Computed values

crystal & space group & case & method & result \\
\hline
CoNi3Se4 & P-43m & (110) in-plane biaxial strain of -1.5% & DFT-PBEsol & calculated density 6.564 g/cm^3; mean nearest-neighbour distance 2.283 Å; minimum first-shell distance around Se 2.274 Å; longest Se–X distance (X = first-shell neighbor) 2.339 Å; lattice strain perpendicular to the (110) planes 1.406 % \\
ZnPbHg4S2Se4 & Cm & - & hybrid DFT (HSE06) & calculated density 7.074 g/cm^3; mean nearest-neighbour distance 2.541 Å; lattice parameter a 7.423 Å; b-axis lattice constant 12.79 Å; lattice parameter c 7.201 Å; conventional-cell β 91.53 ° \\
CoCl3 & R-3 & - & r2SCAN+rVV10 & calculated density 3.466 g/cm^3; mean nearest-neighbour distance 2.236 Å; lattice parameter a 5.713 Å; lattice parameter c 16.80 Å; minimum pair distance r_min around Co sites 2.236 Å \\
CaGeS2 & Fd-3m & - & DFT (r2SCAN) & calculated density 3.366 g/cm^3; mean nearest-neighbour distance 2.778 Å; lattice parameter a 11.18 Å; mean bond length between the S site and its 6 nearest neighbours 2.794 Å \\
C2H6Hg & P21/c & - & HSE06+D3 & calculated density 3.788 g/cm^3; mean nearest-neighbour distance 1.204 Å; lattice parameter a 7.438 Å; b-axis lattice constant 7.905 Å; lattice parameter c 7.831 Å; conventional-cell β 118.5 ° \\
YGaN2 & R-3m & - & DFT (r2SCAN) & calculated density 6.469 g/cm^3; mean nearest-neighbour distance 2.258 Å; lattice parameter a 3.286 Å; lattice parameter c 15.37 Å; mean bond length between the Y site and its 6 nearest neighbours 2.358 Å \\
Rb6H4ClF & C2/m & - & hybrid DFT (HSE06) & calculated density 2.796 g/cm^3; mean nearest-neighbour distance 2.987 Å; lattice parameter a 22.30 Å; b-axis lattice constant 4.299 Å; lattice parameter c 7.510 Å; conventional-cell β 109.6 ° \\
Zr4AuAsO2 & P-6m2 & - & DFT (r2SCAN) & calculated density 8.542 g/cm^3; mean nearest-neighbour distance 2.430 Å; lattice parameter a 3.446 Å; lattice parameter c 12.64 Å; mean bond length between the Zr site and its 3 nearest neighbours 2.318 Å \\
KTlInF7 & Imma & ordered, space group Imm2, 0% unlike pairs & hybrid DFT (HSE06) & calculated density 5.109 g/cm^3; mean nearest-neighbour distance 2.219 Å; lattice parameter a 6.797 Å; b-axis lattice constant 8.485 Å; lattice parameter c 11.07 Å \\
Ba4CoCuSi6 & Fmm2 & - & DFT-PBEsol & calculated density 4.836 g/cm^3; mean nearest-neighbour distance 2.676 Å; lattice parameter a 8.210 Å; b-axis lattice constant 9.893 Å; lattice parameter c 14.21 Å; mean bond length between the Co site and its 3 nearest neighbours 2.272 Å \\
A15 Ti3Ir & Pm-3n & uniaxial strain ∥ [110]: +0.75% & DFT (r2SCAN) & calculated density 8.938 g/cm^3; mean nearest-neighbour distance 2.544 Å; minimum first-shell distance around Ir 2.675 Å; longest Ir–X distance (X = first-shell neighbor) 2.867 Å; average transverse strain -0.322 % \\
Cr5Si & P-3m1 & - & DFT (r2SCAN) & calculated density 7.106 g/cm^3; mean nearest-neighbour distance 2.421 Å; lattice parameter a 3.988 Å; lattice parameter c 4.887 Å; mean bond length between the Cr site and its 8 nearest neighbours 2.441 Å \\